r2SCAN+SOC + Boltzmann transport with a constant relaxation time predicts that MoHfP (P6̄2m) (relaxed using the r2SCAN functional) (remark: the same calculation in r2SCAN missed its lab check on Hall coefficients for a constant mean free path; the mean Hall coefficient's sign depends on the scattering that is assumed; so anisotropic that a polycrystal's value can lie far from the mean) has an ordinary RH (B ∥ a, B → 0, 295 K) of 2.19 ×10⁻¹⁰ m³/C, an ordinary Hall coefficient R0 in the low-field limit (T = 295 K, H ∥ c, negative for electrons) of -7.04 ×10⁻¹⁰ m³/C and a directional mean of the ordinary Hall coefficient for ωcτ ≪ 1 at 295 K (RH < 0 for electrons) of -0.889 ×10⁻¹⁰ m³/C.

transition-state theory on rev-vdW-DF2//r2SCAN+rVV10 gives the reaction [C2H5O]* + MoCl5 → Cl* + [C2H5O]MoCl4 at a full inhibitor layer of ethanol (bound by EtOH → C2H5O* + ½ H2; 5.7 per nm²) on clean Ru(0001) (1.57 nm² supercell, gas pressure 10 Pa) (remark: not checked against measurements; a lower path may exist; from a constrained structure, not a true saddle; the adsorbed precursor is ionized, so this holds only at about one per cell; the products lie above the transition state; the top may be a constrained point on the way into the layer; with estimated vibrations) an Arrhenius activation energy for reaction from the adsorbed state (400 °C) of 1.00 eV and a log10(k/s⁻¹) from the adsorbed state at 400 °C of 4.7.

a mean-field microkinetic model on optB88-vdW//rev-vdW-DF2 (worse than guessing on published processes) gives MoO₂Cl₂ + CH₃CH₂I + H₂ thermal ALD of Mo on an Mo(110) substrate, reactants dosed in the order listed (doses: 10 Pa for 2 s then 100 Pa for 10 s then 100 Pa for 10 s, with 5 s purges) (remark: this model missed its lab check; saturation is unsure, as dense layers rebuild the surface; no growth of Mo, with solid MoO2 favoured; that may be false, as this functional puts deposition too far uphill) a net growth per cycle (GPC) of Mo at 200 °C of 0.00 atoms/nm², a net growth per cycle (GPC) of Mo at 300 °C of 0.00 atoms/nm² and a net growth per cycle (GPC) of Mo at 400 °C of 0.00 atoms/nm².

PBEsol ΔSCF on r2SCAN geometries gives the (Hᵢ–Oᵢ) defect complex in C-type yttrium oxide (charge +1, atom: Y with 7 O at 2.23 to 2.37 Å and 1 H at 2.35 Å, 2.3 Å from the defect) (remark: such values missed their lab check, which had only other elements) an yttrium 3d core-electron binding energy minus its value at the same site in the defect-free lattice of 0.43 eV and an Y 3d XPS chemical shift vs. the mean of all yttrium sites in the defect-free crystal of 0.41 eV.

ωB97M-V//r2SCAN+rVV10 gives CH₂ on β-Si₃N₄(0001) with surface coverages of 6.0 NH₂/nm² and 6.0 NH/nm² (coverage 0.67 × 10¹⁴ cm⁻², molecular state) (remark: not checked against measurements; at best metastable, as a reacted form is lower in r2SCAN+rVV10) an adsorption energy E_ads (negative = exothermic) of -1.87 eV.

transition-state theory on optB88-vdW//r2SCAN+rVV10 gives the reaction [C6H5N]H* + Ru(EtCp)2 → [C6H5N]Ru(EtCp)* + EtCpH (Ru(EtCp)2 = bis(ethylcyclopentadienyl)ruthenium) at a full inhibitor layer of aniline (bound by aniline + OH* → C6H6N* + H2O; 4.2 per nm²), less one molecule per cell, on a-HfO₂ with an OH site density of 6.7 sites/nm² (1.19 nm² supercell, gas pressure 10 Pa) (remark: not checked against measurements; one patch of a glass that a learned potential made; with estimated vibrations) a log10 of the site-normalised net rate (s⁻¹) at 150 °C, parallel reactions not considered of -21.9, a log10 of the site-normalised net rate (s⁻¹) at 250 °C, parallel reactions not considered of -18.1 and a log10 of the site-normalised net rate (s⁻¹) at 350 °C, parallel reactions not considered of -15.5.

ωB97M-V/SMD//B3LYP-D4 gives the aqueous Ge(SiH₃)(OH)₂-SiH₃ + HCl reaction (Ge–Si cleavage, SiGe cluster model) (reactants plus 3 explicit H2O, preformed etchant complex conc. 1 M, direct non-adduct route) (remark: this method missed its lab check) a ΔG(separated reactants → reactant complex) at 25 °C of 6.1 kJ mol⁻¹, a Gibbs free energy of the first transition state (Ge-Cl bond formation and Ge-Si bond cleavage) relative to the separated reactants at 25 °C of 142.8 kJ mol⁻¹, a G(intermediate) − G(separated reactants) at 25 °C (bond broken, new group on the center) of 140.8 kJ mol⁻¹ and a relative Gibbs energy of the post-reaction complex (25 °C, separated reactants as zero) of -30.6 kJ mol⁻¹.

r2SCAN meta-GGA gives As_{B} in c-boron phosphide a Bader charge on As for defect charge state q = +2 of 0.09 e, a Bader charge on As for defect charge state q = +1 of 0.10 e and a Bader charge on As for defect charge state q = 0 of 0.11 e.

RPBE//r2SCAN+rVV10 gives the removal of one surface atom as TiF4(g) on rearranged, fluorinated (110) surface of rutile TiO₂ with terminal and bridging fluorine, after adsorbing 0.9 molecules of HF per square nanometer (in-plane supercell area: 1.15 nm2) (remark: not checked against measurements; an upper bound; sensitive to the slab's thickness) a minimum removal energy over the sites sampled, any ligands coming from the surface of 0.18 eV.

r2SCAN-D4//ωB97X-D3(BJ) predicts that Fe⁺ production in the gas phase through e⁻ + FeF → Fe⁺ + F + 2e⁻ (remark: not checked against measurements; a ground state's spin is unsure) has a thermochemical threshold at 0 K of 12.80 eV.

r2SCAN meta-GGA predicts that a Zn atom (bonded to 4 O; 3.85 Å from the defect) at interstitial H (charge +1; as a hydroxyl; nearest metals In at 2.6 Å, In at 2.6 Å, Ga at 2.8 Å, Zn at 3.1 Å and In at 3.1 Å) in a-InGaZnO₄ (low density, 5.53 g/cc) (remark: not checked against measurements; a learned potential made the glass; includes a lasting rearrangement of the glass; without the cell's charged background, about 0.2 eV higher per unit of positive charge; with the core hole its sign may differ) has an initial-state chemical shift of the Zn 1s binding energy from its mean in the defect-free film of -0.34 eV and a Zn 1s binding energy shift in the initial-state approximation, relative to the same atom without the defect of -0.03 eV.

RPBE on r2SCAN geometries gives substitutional aluminum on an tantalum site in a-Ni₅₀Ta₅₀ (average over sites) (remark: the same calculation in r2SCAN missed its lab check; a learned potential made the glass; only 2 sites gave a value; sites were chosen for an easy hop of the host's atom) a vacancy-mechanism activation energy referenced to Ta self-diffusion, ΔEm − Eb with Eb positive for attraction of 0.06 eV.

rev-vdW-DF2//r2SCAN+rVV10 gives the reaction Hf(MeCp)2Me2 → C14H19Hf* + H* (by C-H scission; Hf(MeCp)2Me2 = dimethylbis(methylcyclopentadienyl)hafnium) at a full inhibitor layer of aniline (bound by aniline → C6H6N* + ½ H2; 2.0 per nm²), less one molecule per cell, on bare W(110) (1.48 nm² cell) (remark: not checked against measurements; an unconfirmed saddle) an ETS − E(separated reactants) of -0.71 eV, an activation energy from the adsorbed state of 0.26 eV and a change in transition-state energy due to the inhibitor (inhibited − uninhibited, most favorable site on each) of 1.35 eV.

HSE06 hybrid DFT gives near-interface N vacancy in Si₃N₄/Si(001) (2.3 Å into the a-Si₃N₄ layer from interface 2, bonded to 3 Si, EF at EV(Si), reference: N₂ molecules) (remark: one site in one model; includes a wider rearrangement of the stack; not checked against measurements) an E_form(q = +1) of 2.80 eV.

a collision-limit estimate on PBE0-D3(BJ) gives the gas-phase reaction SnHEt3 → SnEt3 + H (remark: not checked against measurements) a log10 of the upper limit to the high-pressure-limit rate constant (s⁻¹) at 200 °C of -17.3, a log10 of the upper limit to the high-pressure-limit rate constant (s⁻¹) at 300 °C of -11.4 and a log10 of the upper limit to the high-pressure-limit rate constant (s⁻¹) at 400 °C of -7.3.

DFT (PBEsol) gives Ca on Al's site paired with one Al vacancy in Al2Ca (Fd-3m) (remark: the same calculation in r2SCAN missed its lab check on diffusion in compounds) a diffusion energy barrier of 1.06 eV and a diffusion activation energy Q, E_f + Em, stoichiometric composition at 300 °C of 3.69 eV.

HSE06-D3(BJ)//r2SCAN+rVV10 gives the reaction Ru(tmm)(CO)3 → Ru(tmm)(CO)2* + CO (Ru(tmm)(CO)3 = tricarbonyl(trimethylenemethane)ruthenium) at a full inhibitor layer of HCOOH (bound by HCOOH + OH* → CHO2* + H2O; 1.4 per nm²) on methylated amorphous SiO₂ as a model for SiOCH, with 2.8 Si–CH₃ nm⁻² and 1.4 OH nm⁻² (1.45 nm² periodic slab model) (remark: not checked against measurements; one patch of a glass that a learned potential made; the slab may have a lower form) a reaction energy before product desorption, relative to the separated reactants of 0.84 eV and a net reaction energy with reactants and products at infinite separation of 1.09 eV.

PBE0-D3(BJ)//ωB97X-D3(BJ) predicts that the gas-phase dissociative electron attachment e⁻ + MoO2Et → Mo(O)Et⁻ + O (remark: not checked against measurements; a ground state's spin is unsure) has a thermochemical threshold at 0 K of 5.79 eV.

rev-vdW-DF2 predicts that a bilayer of WSSe (S-W-Se from the bottom) on MoSSe (Se-Mo-S from the bottom) midway between AbA BaB and AbA CbC stacking (bottom-up stacking notation, uppercase anions, strained into a commensurate 1×1 cell) (remark: not checked against measurements) has a ΔV (top vacuum − bottom vacuum) of 13.7 mV.

CCSD(T)//ωB97X-D3(BJ) gives the loss of Cl⁻ from BFCl₂ on gas-phase electron attachment to leave neutral BFCl (remark: not checked against measurements) a thermochemical threshold at 0 K of 1.61 eV.

DFT-LDA gives antiparallel BL ZrSe₂ in the AbC AcB → AbC BaC sliding transition (layers pressed together at 4 GPa, registry given from bottom to top, anions as capital letters) (remark: not checked against measurements) a 2D elastic stiffness constant C11 of the monolayer of 70.2 N/m and a 2D elastic stiffness constant C12 of the monolayer of 13.5 N/m.

ωB97X-D3(BJ) gives gaseous IrF3⁻ (quartet, anion of: iridium trifluoride) (remark: a ground state's spin is unsure) a shortest center-to-ligand Ir-F distance of 1.904 Å, a maximum centre-to-ligand Ir–F distance of 2.077 Å, a narrowest F–Ir–F angle of 96 degrees and a largest fluorine–iridium–fluorine bond angle of 167 degrees.

RPBE//r2SCAN+rVV10 gives a full inhibitor layer of pyridine (bound by pyridine → C5H4N* + ½ H2) on clean Cu(111) (inhibitor coverage 4.7 nm⁻² (molecules), 1.48 nm² cell) (remark: r2SCAN+rVV10 missed its lab check on layers' densities and losses; the full layer is unfavourable at 200 °C and 100 Pa) an average ΔE of reaction per molecule of 1.25 eV and a reaction energy for refilling the vacancy left by the most weakly bound molecule of 1.74 eV.

harmonic transition-state theory on optB88-vdW//rev-vdW-DF2 predicts that the surface reaction SiH₂N(C(CH₃)(NCH₃))(CH₃)(ads) → SiHN(C(CH₃)(NCH₃))(CH₃)(ads) + H(ads) on NiSi₂(111) with Si termination (remark: the same calculation in rev-vdW-DF2 missed its lab check on barriers) has a log10 of the forward rate constant in s⁻¹ at 200 °C of 6.3, a log10 of the forward rate constant in s⁻¹ at 300 °C of 7.4, a log10 of the forward rate constant in s⁻¹ at 400 °C of 8.2 and a log10 of the reverse rate coefficient in s⁻¹ per surface site at 300 °C, for unit coverages of the reacting species of 7.7.